Computed values

Task: estimate the r2SCAN with HSE06 band edges result for Ge-site In (In_{Ge}) in hexagonal germania (under the most favourable growth conditions for the dopant, Δμ_In = -3.2 eV and Δμ_Ge = -3.08 eV relative to the elemental phases) (remark: not converged with the cell's size; an unsure finite-size correction; not checked against measurements).
Answer: formation energy at the VBM for charge state +3 -0.98 eV

Task: estimate the r2SCAN with HSE06 band edges result for a substitutional Ce dopant (Ce_{Si}) in silicon (Si) (under the most favourable growth conditions for the dopant, Δμ_Ce = -2.05 eV and Δμ_Si = 0 eV relative to the elemental phases) (remark: not converged with the cell's size; not checked against measurements).
Answer: formation energy at the VBM for charge state +2 4.30 eV, formation energy at the VBM for charge state +1 3.92 eV, formation energy at the VBM for charge state 0 4.58 eV, formation energy at the VBM for charge state -1 5.37 eV, formation energy at the VBM for charge state -2 7.11 eV and formation energy for EF in the middle of the band gap 4.49 eV

Q: What does r2SCAN+rVV10 with HSE06 band edges give for Cd-site P (P_{Cd}) in wurtzite cadmium sulphide (P6₃mc) (at chemical potentials of 0 eV (P) and 0 eV (Cd) with respect to the elemental reference phases) (remark: an unsure finite-size correction; not checked against measurements)?
A: The formation energy at the VBM for charge state +3 is 0.22 eV.

Q: What does r2SCAN+rVV10 with HSE06 band edges give for Ge-site Sb (Sb_{Ge}) in rhombohedral germanium monotelluride (under the most favourable growth conditions for the dopant, Δμ_Sb = -0.28 eV and Δμ_Ge = 0 eV relative to the elemental phases) (remark: not checked against measurements)?
A: The formation energy at the VBM for charge state +1 is 0.29 eV and the formation energy for EF in the middle of the band gap is 0.65 eV.

Q: What does r2SCAN+rVV10 with HSE06 band edges + a hydrogenic model with r2SCAN's band mass give for Sn-site P (P_{Sn}) in alpha-stannous oxide (P4/nmm) (under the most favourable growth conditions for the dopant, Δμ_P = -1.46 eV and Δμ_Sn = 0 eV relative to the elemental phases) (remark: an unsure finite-size correction; not checked against measurements)?
A: The formation energy at the VBM for charge state 0 is 2.52 eV.

Task: estimate the r2SCAN+rVV10 with HSE06 band edges result for Zn-site P (P_{Zn}) in zinc telluride (ZnTe) (under the most favourable growth conditions for the dopant, Δμ_P = 0 eV and Δμ_Zn = -1.07 eV relative to the elemental phases) (remark: not checked against measurements).
Answer: formation energy at the VBM for charge state +1 1.18 eV, formation energy at the VBM for charge state 0 2.28 eV, formation energy at the VBM for charge state -1 3.94 eV, formation energy at the VBM for charge state -2 5.64 eV, formation energy at the VBM for charge state -3 7.67 eV and formation energy for EF in the middle of the band gap 2.28 eV

Q: What does r2SCAN with HSE06 band edges give for interstitial Ti in zinc-blende ZnSe (F-43m) (in the growth that favours it most, with chemical potentials relative to the elements of -0.95 eV for Ti) (remark: a lower state may be missing; not checked against measurements)?
A: The formation energy at the VBM for charge state +2 is -0.39 eV, the formation energy at the VBM for charge state +1 is 1.03 eV and the formation energy for EF in the middle of the band gap is 2.03 eV.

Q: What does r2SCAN with HSE06 band edges give for a W interstitial defect (Wᵢ) in zinc-blende boron phosphide (at the chemical-potential limit giving the lowest formation energy, Δμ(W) = -0.32 eV (elemental reference)) (remark: a lower state may be missing; not checked against measurements)?
A: The formation energy at the VBM for charge state +2 is 6.21 eV, the formation energy at the VBM for charge state +1 is 6.56 eV, the formation energy at the VBM for charge state 0 is 7.36 eV, the formation energy at the VBM for charge state -1 is 9.41 eV and the formation energy for EF in the middle of the band gap is 7.36 eV.

Task: estimate the r2SCAN with HSE06 band edges result for Al-site Cd (Cd_{Al}) in α-aluminum oxide (under the most favourable growth conditions for the dopant, Δμ_Cd = -1.42 eV and Δμ_Al = -6.62 eV relative to the elemental phases) (remark: not checked against measurements).
Answer: formation energy at the VBM for charge state -1 5.14 eV, formation energy at the VBM for charge state -2 14.14 eV and formation energy for EF in the middle of the band gap 1.09 eV

Q: What does r2SCAN with HSE06 band edges give for Si-site Ce (Ce_{Si}) in β-silicon nitride (under the most favourable growth conditions for the dopant, Δμ_Ce = -3.08 eV and Δμ_Si = -1.6 eV relative to the elemental phases) (remark: not converged with the cell's size; the defect may not keep this charge in a larger cell; not checked against measurements)?
A: The formation energy at the VBM for charge state -3 is 19.31 eV.

Q: What does r2SCAN+rVV10 with HSE06 band edges give for a W interstitial defect (Wᵢ) in 3R-indium monoselenide (at the chemical-potential limit giving the lowest formation energy, Δμ(W) = 0 eV (elemental reference)) (remark: a lower state may be missing; an unsure finite-size correction; not checked against measurements)?
A: The formation energy at the VBM for charge state +3 is 3.02 eV.

Q: What does r2SCAN with HSE06 band edges give for Y-site Ru (Ru_{Y}) in cubic yttria (Ia3̄) (Wyckoff site 8a, coordination number 6 with O ligands, mean distance 2.28 Å, optimal growth conditions for this dopant, elemental-referenced chemical potentials 0 eV (Ru) and -6.8 eV (Y)) (remark: not checked against measurements)?
A: The formation energy at the VBM for charge state +2 is -3.60 eV, the formation energy at the VBM for charge state +1 is -1.47 eV, the formation energy at the VBM for charge state 0 is 1.59 eV, the formation energy at the VBM for charge state -1 is 5.47 eV, the formation energy at the VBM for charge state -2 is 10.70 eV and the formation energy at the VBM for charge state -3 is 15.77 eV.

Task: estimate the r2SCAN with HSE06 band edges result for an As interstitial defect (Asᵢ) in anatase titania (at the chemical-potential limit giving the lowest formation energy, Δμ(As) = 0 eV (elemental reference)) (remark: a lower state may be missing; an unsure finite-size correction; not checked against measurements).
Answer: formation energy at the VBM for charge state +5 -11.49 eV and formation energy for EF in the middle of the band gap -2.41 eV

Q: What does r2SCAN with HSE06 band edges give for Pb-site Ge (Ge_{Pb}) in tetragonal perovskite PTO (under the most favourable growth conditions for the dopant, Δμ_Ge = -0.16 eV and Δμ_Pb = 0 eV relative to the elemental phases) (remark: not checked against measurements)?
A: The formation energy at the VBM for charge state +2 is -0.89 eV, the formation energy at the VBM for charge state +1 is 0.01 eV, the formation energy at the VBM for charge state 0 is 0.96 eV and the formation energy for EF in the middle of the band gap is 0.96 eV.

Task: estimate the r2SCAN with HSE06 band edges + a polaron self-interaction correction result for N-site As (As_{N}) in Al₇ScN₈ (Cm) (ordered alloy, substitution at a 2a site surrounded by 4 aluminum atoms on average 1.94 Å away, grown to best favour this substitution, with arsenic and nitrogen chemical potentials of 0 and -1.17 eV referenced to the pure elements) (remark: the host itself is unstable; the chemical potentials are unsure; not checked against measurements).
Answer: formation energy at the VBM for charge state +1 1.43 eV

Q: What does r2SCAN with HSE06 band edges give for a Cr interstitial defect (Crᵢ) in cubic scandia (at the chemical-potential limit giving the lowest formation energy, Δμ(Cr) = 0 eV (elemental reference)) (remark: a lower state may be missing; the defect may not keep this charge in a larger cell; an unsure finite-size correction; not checked against measurements)?
A: The formation energy at the VBM for charge state +6 is -7.15 eV.

Q: What does r2SCAN with HSE06 band edges give for a Ru interstitial defect (Ruᵢ) in zinc-blende boron nitride (at the chemical-potential limit giving the lowest formation energy, Δμ(Ru) = 0 eV (elemental reference)) (remark: a lower state may be missing; an unsure finite-size correction; not checked against measurements)?
A: The formation energy at the VBM for charge state +3 is 12.40 eV, the formation energy at the VBM for charge state +2 is 11.71 eV and the formation energy for EF in the middle of the band gap is 17.50 eV.

Task: estimate the r2SCAN with HSE06 band edges result for In on B's site in cubic BAs (F-43m) (in the growth that favours it most, with chemical potentials relative to the elements of -0.78 eV for In and -0.24 eV for B) (remark: not converged with the cell's size; not checked against measurements).
Answer: formation energy at the VBM for charge state 0 3.58 eV and formation energy for EF in the middle of the band gap 3.58 eV

Task: estimate the r2SCAN with HSE06 band edges result for Zn-site Re (Re_{Zn}) in indium gallium zinc oxide (ZnInGaO₄) (R3m) (under the most favourable growth conditions for the dopant, Δμ_Re = 0 eV and Δμ_Zn = -0.82 eV relative to the elemental phases) (remark: not checked against measurements).
Answer: formation energy at the VBM for charge state +2 -2.98 eV

Q: What does r2SCAN with HSE06 band edges give for a P interstitial defect (Pᵢ) in HZO (HfZrO₄) (P1̄) (chemically ordered alloy, growth conditions giving the lowest formation energy, Δμ(P) = 0 eV with respect to elemental P) (remark: a lower state may be missing; not checked against measurements)?
A: The formation energy at the VBM for charge state +3 is -6.01 eV, the formation energy at the VBM for charge state +1 is 0.91 eV, the formation energy at the VBM for charge state -1 is 8.96 eV, the formation energy at the VBM for charge state -2 is 13.77 eV, the formation energy at the VBM for charge state -3 is 17.72 eV and the formation energy for EF in the middle of the band gap is 2.06 eV.

Q: What does r2SCAN with HSE06 band edges give for an Al interstitial defect (Alᵢ) in indium(III) nitride (InN) (Al chemical potential of -3.06 eV relative to its elemental reference) (remark: an unsure finite-size correction; a lower state may be missing; not checked against measurements)?
A: The formation energy at the VBM for charge state +3 is 0.63 eV and the formation energy for EF in the middle of the band gap is 1.65 eV.

Task: estimate the HSE06 result for Pt on Zr's site in ZrO2 (Pca21) (with the pure elements as reservoirs) (remark: a hybrid suits this metal reservoir poorly; not checked against measurements).
Answer: formation energy at the VBM for charge state -4 24.27 eV

Task: estimate the r2SCAN with HSE06 band edges result for F-site N (N_{F}) in fluorite calcium fluoride (under the most favourable growth conditions for the dopant, Δμ_N = -1.03 eV and Δμ_F = -5.82 eV relative to the elemental phases) (remark: an unsure finite-size correction; not checked against measurements).
Answer: formation energy at the VBM for charge state +4 -2.61 eV and formation energy at the VBM for charge state +3 -2.82 eV

Q: What does r2SCAN with HSE06 band edges give for Zr-site P (P_{Zr}) in zircon (ZrSiO₄) (under the most favourable growth conditions for the dopant, Δμ_P = 0 eV and Δμ_Zr = -4.62 eV relative to the elemental phases) (remark: an unsure finite-size correction; not checked against measurements)?
A: The formation energy at the VBM for charge state -3 is 21.11 eV.

Task: estimate the r2SCAN with HSE06 band edges result for an Ar interstitial defect (Arᵢ) in hafnia (HfO₂) (Pca2₁) (at the chemical-potential limit giving the lowest formation energy, Δμ(Ar) = 0 eV (elemental reference)) (remark: a lower state may be missing; an unsure finite-size correction; not checked against measurements).
Answer: formation energy at the VBM for charge state +4 3.41 eV

Q: What does r2SCAN+rVV10 with HSE06 band edges give for Mo-site La (La_{Mo}) in 2H-molybdenum diselenide (under the most favourable growth conditions for the dopant, Δμ_La = -5.51 eV and Δμ_Mo = -1.67 eV relative to the elemental phases) (remark: not checked against measurements)?
A: The formation energy at the VBM for charge state -1 is 5.47 eV, the formation energy at the VBM for charge state -2 is 6.26 eV, the formation energy at the VBM for charge state -3 is 7.46 eV and the formation energy for EF in the middle of the band gap is 4.77 eV.

Task: estimate the HSE06 result for an Ar interstitial defect (Arᵢ) in β-gallium(III) oxide (μi = μi(pure element) for every species) (remark: a lower state may be missing; not checked against measurements).
Answer: formation energy at the VBM for charge state 0 6.89 eV

Task: estimate the r2SCAN with HSE06 band edges result for La-site P (P_{La}) in A-type lanthana (under the most favourable growth conditions for the dopant, Δμ_P = -0.6 eV and Δμ_La = -3.03 eV relative to the elemental phases) (remark: not checked against measurements).
Answer: formation energy at the VBM for charge state +2 -4.59 eV, formation energy at the VBM for charge state 0 2.81 eV and formation energy for EF in the middle of the band gap 0.69 eV

Task: estimate the r2SCAN+rVV10 with HSE06 band edges result for Te-site Sn (Sn_{Te}) in α-arsenic tritelluride (C2/m) (Wyckoff 4i, first shell of 3 As, mean neighbour distance 2.80 Å, at the chemical-potential limit most favourable to the defect (Sn: -0.57 eV, Te: -0.01 eV, zero = pure element)) (remark: not checked against measurements).
Answer: formation energy at the VBM for charge state 0 1.69 eV, formation energy at the VBM for charge state -1 2.01 eV, formation energy at the VBM for charge state -2 2.48 eV and formation energy for EF in the middle of the band gap 1.63 eV

Task: estimate the r2SCAN with HSE06 band edges result for a substitutional Mo dopant (Mo_{C}) in diamond (carbon) (under the most favourable growth conditions for the dopant, Δμ_Mo = -0.43 eV and Δμ_C = 0.12 eV relative to the elemental phases) (remark: not converged with the cell's size; an unsure finite-size correction; not checked against measurements).
Answer: formation energy at the VBM for charge state +2 11.56 eV

Q: What does r2SCAN with HSE06 band edges give for a Cr interstitial defect (Crᵢ) in CuAu-ordered AlGaAs₂ (P4̄m2) (chemically ordered alloy, growth conditions giving the lowest formation energy, Δμ(Cr) = -0.07 eV with respect to elemental Cr) (remark: a lower state may be missing; not checked against measurements)?
A: The formation energy at the VBM for charge state +2 is 1.00 eV, the formation energy at the VBM for charge state +1 is 0.97 eV, the formation energy at the VBM for charge state 0 is 2.79 eV and the formation energy for EF in the middle of the band gap is 1.90 eV.

Task: estimate the r2SCAN+rVV10 with HSE06 band edges + a hydrogenic model with r2SCAN's band mass result for a Cu interstitial defect (Cuᵢ) in indium(III) arsenide (InAs) (at the chemical-potential limit giving the lowest formation energy, Δμ(Cu) = 0 eV (elemental reference)) (remark: a lower state may be missing; not checked against measurements).
Answer: formation energy at the VBM for charge state 0 1.05 eV